Calculated properties

Crystal & Symmetry & Case & Functional & Remark & Result \\
\hline
tetragonal Ir$_2$CaSiGe & I4mm, No. 107 & - & DFT-HSE06 & - & ΔE$_f$ -0.92 eV per atom \\
monoclinic Al2InGaTe2SeS & Cm & - & PET-OMat-S+D3(BJ) (machine-learned potential) & - & atomic volume 28.3 Å3/atom \\
monoclinic ZnMg$_3$CdSTe$_4$ & Cm, No. 8 & - & MACE-MPA-0 (machine-learned potential) & - & shear modulus (VRH average) 14.98 GPa; Young's modulus (Voigt–Reuss–Hill average) 39.99 GPa; highest zone-center phonon frequency of the computed cell 312.2 1/cm; ΔH$_{mix}$ relative to CdZn$_4$STe$_4$ (Imm2) and CdMg$_4$STe$_4$ (Imm2) -0.788 meV atom⁻¹; ν$_{VRH}$ 0.334; aggregate compressional wave velocity V$_P$ 3.804 km/s \\
monoclinic Sr$_4$BaN$_2$Se$_2$ & C2/m, No. 12 & same cell size and shape as BaSr$_4$N$_2$S$_2$ & DFT-PBEsol & doubtful & ⟨ε$_∞$⟩ 6.623; isotropically averaged refractive index n(λ → ∞) 2.574 \\
tetragonal HfLi$_4$S$_4$ & I-42m, No. 121 & - & DFT-r2SCAN & - & ΔE$_f$ -1.55 eV per atom \\
triclinic Cd$_2$SiGePAs$_3$ & P1, No. 1 & - & DFT-r2SCAN & - & m$_h$* (harmonic average over directions) 0.149 m₀ \\
tetragonal CuAuHf & P4/nmm, No. 129 & - & DFT-HSE06 & - & electronic DOS in a window of about ±0.2 eV centered on the Fermi energy 0.297 states/eV per atom \\
tetragonal Zn$_2$Rh$_4$HfMg & P4/mmm, No. 123 & - & MACE-MPA-0 (machine-learned potential) & - & shear modulus (VRH average) 70.10 GPa; Young's modulus (Voigt–Reuss–Hill average) 183.4 GPa; C$_{11}$ 269.3 GPa; C$_{12}$ 82.18 GPa; C$_{13}$ 128.8 GPa; C$_{33}$ 216.1 GPa \\
cubic Al$_2$MnV & F-43m, No. 216 & -3% [110] uniaxial strain & DFT-HSE06 & - & ρ 5.318 g/cm^3; mean nearest-neighbour distance 2.473 Å; minimum distance from V to its nearest neighbors 2.422 Å; maximum distance from V to its first-shell neighbors 2.644 Å; mean strain normal to the load axis 1.515 % \\
orthorhombic Al$_4$AsSb$_3$ & Pmm2, No. 25 & - & PET-OMat-S (machine-learned potential) & - & elastic Debye temperature θ$_D$ 297.9 K \\
trigonal Sr$_5$CaAs$_4$ & P-3m1, No. 164 & - & MVS & - & m$_e$* 0.51 m₀ \\
cubic FeRuZrSc & F-43m, No. 216 & - & RPA@PBEsol & doubtful: it includes the strain energy of another functional's geometry & ΔE$_f$ -0.37 eV per atom \\
tetragonal Ni$_5$SiP & P4/mmm, No. 123 & - & DFT-PBEsol & - & C$_{33}$ 317.1 GPa; C$_{44}$ 115.2 GPa; ν$_{VRH}$ 0.328; aggregate compressional wave velocity V$_P$ 6.698 km/s; transverse elastic wave velocity in the polycrystal 3.389 km/s; elastic Debye temperature θ$_D$ 510.9 K \\
Ge3S2Se4 & P-3m1 & - & HSE06+D3(BJ) & - & calculated smallest direct gap 1.056 eV \\
wolframite-type GaTaO4 & P2/c & -1.2% biaxial strain in the (001) plane & B3LYP & - & atomic volume 10.7 Å3/atom \\
SrCaZn & P4/nmm & - & DFT-r2SCAN & - & ρ 3.070 g/cm^3; mean nearest-neighbour distance 3.242 Å; lattice parameter a 4.969 Å; c lattice constant 8.462 Å; mean Ca-site bond distance (CN = 12) 3.558 Å \\
YAg2Al & P63/mmc & on the lattice of YPd2Al & DFT-PBEsol & - & intrinsic resistivity at 300 K 18.9 uOhm cm \\
SrMg2PtPb & I4mm & - & DFT-PBEsol & - & lowest zone-centre optic mode frequency (negative when imaginary) 58.14 1/cm \\
triclinic AuPb$_2$I$_7$ & P-1, No. 2 & - & MACE-MPA-0+D3(BJ) (machine-learned potential) & - & ΔE$_f$ -0.71 eV per atom \\
tetragonal AlZnSc$_2$ & P4/mmm, No. 123 & biaxial ε$_∥$ = +2%, (110) plane & DFT-r2SCAN & - & lattice parameter a 3.353 Å; c lattice constant 6.924 Å; ρ 3.889 g/cm^3; mean nearest-neighbour distance 2.892 Å; minimum distance from Zn to its nearest neighbors 2.875 Å; maximum distance from Zn to its first-shell neighbors 2.929 Å \\
orthorhombic ScLaSe$_3$ & Pnma, No. 62 & - & mBEEF & - & calculated smallest direct gap 1.819 eV \\
cubic PdMn$_2$Cr & Fm-3m, No. 225 & - & DFT-r2SCAN & without LO-TO splitting & maximum zone-center phonon frequency (no LO-TO splitting) 251 1/cm \\
rhombohedral SnHf$_2$C & R3m, No. 160 & - & DFT-HSE06 & - & electronic DOS in a window of about ±0.2 eV centered on the Fermi energy 0.268 states/eV per atom; ⟨v$_F$⟩ 8.224 10⁵ m/s \\
AlB4N5 & I-4m2 & at 10 GPa & HSE06+BSE & - & binding energy of the lowest Q = 0 exciton 0.381 eV; index of refraction at 589 nm (excitons included) 2.145 \\